r²SCAN+SOC predicts that electrons in BiSb3Te3S3 (Cm) (remark: The undoped crystal's own electrons and holes change the coefficient by 10 μV/K or more up to 10¹⁹ per cm³ at 600 K and up to 10¹⁹ at 900 K, and the second set's often at heavier doping and lower temperature too. Those values hang on the gap, and on giving electrons and holes the same relaxation time. r2SCAN usually makes a gap too narrow. HSE06 gives these bands a gap of 0.27 eV) has a thermopower at 300 K for a doping level of 1e+18 cm⁻³ of -240 μV/K, a thermopower at 300 K for a doping level of 1e+19 cm⁻³ of -113 μV/K and a thermopower at 300 K for a doping level of 1e+20 cm⁻³ of -49 μV/K.
HSE06+SOC predicts that holes in AgAsSe3F6 (#12) has a thermopower at 300 K for a doping level of 1e+18 cm⁻³ of 664 μV/K, a thermopower at 300 K for a doping level of 1e+19 cm⁻³ of 466 μV/K, a thermopower at 300 K for a doping level of 1e+20 cm⁻³ of 272 μV/K and a thermopower at 300 K for a doping level of 1e+21 cm⁻³ of 88 μV/K.
r²SCAN+SOC predicts that holes in zinc-blende CdTe (remark: The undoped crystal's own electrons and holes change the coefficient by 10 μV/K or more up to 10¹⁸ per cm³ at 900 K, and the second set's often at heavier doping and lower temperature too. Those values hang on the gap, and on giving electrons and holes the same relaxation time. r2SCAN usually makes a gap too narrow. HSE06 gives these bands a gap of 1.28 eV) has a thermopower at 300 K for a doping level of 1e+18 cm⁻³ of 468 μV/K, a thermopower at 300 K for a doping level of 1e+19 cm⁻³ of 274 μV/K, a thermopower at 300 K for a doping level of 1e+20 cm⁻³ of 108 μV/K and a thermopower at 300 K for a doping level of 1e+21 cm⁻³ of 32 μV/K.
r²SCAN+SOC predicts that electrons in Ag8SF6 (#148) (remark: The undoped crystal's own electrons and holes change the coefficient by 10 μV/K or more up to 10¹⁹ per cm³ at 600 K and up to 10¹⁹ at 900 K, and the second set's often at heavier doping and lower temperature too. Those values hang on the gap, and on giving electrons and holes the same relaxation time. r2SCAN usually makes a gap too narrow. HSE06 gives these bands a gap of 1.08 eV) has a thermopower at 300 K for a doping level of 1e+18 cm⁻³ of -366 μV/K, a thermopower at 300 K for a doping level of 1e+19 cm⁻³ of -183 μV/K and a thermopower at 300 K for a doping level of 1e+20 cm⁻³ of -57 μV/K.
HSE06+SOC predicts that electrons in La3Si3Cl2 (#12) has a thermopower at 300 K for a doping level of 1e+18 cm⁻³ of -3 μV/K, a thermopower at 300 K for a doping level of 1e+19 cm⁻³ of -3 μV/K, a thermopower at 300 K for a doping level of 1e+20 cm⁻³ of -3 μV/K and a thermopower at 300 K for a doping level of 1e+21 cm⁻³ of -3 μV/K.
r²SCAN+SOC gives holes in AgAsSe2 (R-3m) (remark: The undoped crystal's own electrons and holes change the coefficient by 10 μV/K or more up to 10¹⁹ per cm³ at 300 K, up to 10²⁰ at 600 K and up to 10²⁰ at 900 K, and the second set's often at heavier doping and lower temperature too. Those values, of which some even have their sign reversed, hang on the gap, and on giving electrons and holes the same relaxation time. r2SCAN usually makes a gap too narrow. HSE06 gives these bands a gap of 0.36 eV) a thermopower at 300 K for a doping level of 1e+18 cm⁻³ of 6 μV/K, a thermopower at 300 K for a doping level of 1e+19 cm⁻³ of 257 μV/K, a thermopower at 300 K for a doping level of 1e+20 cm⁻³ of 199 μV/K and a thermopower at 300 K for a doping level of 1e+21 cm⁻³ of 73 μV/K.
r²SCAN+SOC gives holes in SrSnTa2O7 (#119) (remark: The undoped crystal's own electrons and holes change the coefficient by 10 μV/K or more up to 10¹⁸ per cm³ at 600 K and up to 10¹⁹ at 900 K, and the second set's often at heavier doping and lower temperature too. Those values, of which some even have their sign reversed, hang on the gap, and on giving electrons and holes the same relaxation time. r2SCAN usually makes a gap too narrow. HSE06 gives these bands a gap of 1.33 eV) a thermopower at 300 K for a doping level of 1e+18 cm⁻³ of 546 μV/K, a thermopower at 300 K for a doping level of 1e+19 cm⁻³ of 347 μV/K, a thermopower at 300 K for a doping level of 1e+20 cm⁻³ of 151 μV/K and a thermopower at 300 K for a doping level of 1e+21 cm⁻³ of 22 μV/K.
HSE06+SOC gives holes in scheelite-type BaMoO4 (I41/a) a thermopower at 300 K for a doping level of 1e+18 cm⁻³ of 772 μV/K, a thermopower at 300 K for a doping level of 1e+19 cm⁻³ of 574 μV/K, a thermopower at 300 K for a doping level of 1e+20 cm⁻³ of 376 μV/K and a thermopower at 300 K for a doping level of 1e+21 cm⁻³ of 186 μV/K.
r²SCAN+SOC gives holes in BaZn(SeO4)2 (#148) (remark: The holes are so heavy that they may hop rather than move in bands, which the calculation assumes) a thermopower at 300 K for a doping level of 1e+18 cm⁻³ of 807 μV/K, a thermopower at 300 K for a doping level of 1e+19 cm⁻³ of 608 μV/K, a thermopower at 300 K for a doping level of 1e+20 cm⁻³ of 410 μV/K and a thermopower at 300 K for a doping level of 1e+21 cm⁻³ of 214 μV/K.
HSE06+SOC gives electrons in Ba2TaO3N (#63) a thermopower at 300 K for a doping level of 1e+18 cm⁻³ of -477 μV/K, a thermopower at 300 K for a doping level of 1e+19 cm⁻³ of -279 μV/K and a thermopower at 300 K for a doping level of 1e+20 cm⁻³ of -91 μV/K.
r²SCAN+SOC predicts that holes in Ca5Si2N6 (#15) has a thermopower at 300 K for a doping level of 1e+18 cm⁻³ of 564 μV/K, a thermopower at 300 K for a doping level of 1e+19 cm⁻³ of 366 μV/K, a thermopower at 300 K for a doping level of 1e+20 cm⁻³ of 177 μV/K and a thermopower at 300 K for a doping level of 1e+21 cm⁻³ of 52 μV/K.
r²SCAN+SOC predicts that electrons in Cu2O (#227) (remark: The undoped crystal's own electrons and holes change the coefficient by 10 μV/K or more up to 10¹⁸ per cm³ at 900 K, and the second set's often at heavier doping and lower temperature too. Those values hang on the gap, and on giving electrons and holes the same relaxation time. r2SCAN usually makes a gap too narrow. HSE06 gives these bands a gap of 2.55 eV) has a thermopower at 300 K for a doping level of 1e+18 cm⁻³ of -500 μV/K, a thermopower at 300 K for a doping level of 1e+19 cm⁻³ of -304 μV/K, a thermopower at 300 K for a doping level of 1e+20 cm⁻³ of -128 μV/K and a thermopower at 300 K for a doping level of 1e+21 cm⁻³ of -31 μV/K.